DFT results

With r²SCAN on r²SCAN+rVV10 geometries, we obtain for a surface Al atom (bonded to 3 O, and to Cl of the adsorbate; 0.4 Å above the adsorbate-free surface's top heavy atom; one of 3 alike) beside intact adsorbed ZrCl4 on bare α-Al2O3 (0001) substrate (adsorbed at an areal density of 0.73/nm²) a ground-state Bader charge of Al of 2.46 e and a Bader atomic charge q(Al) in the core-hole final state, hole charge counted of 2.87 e.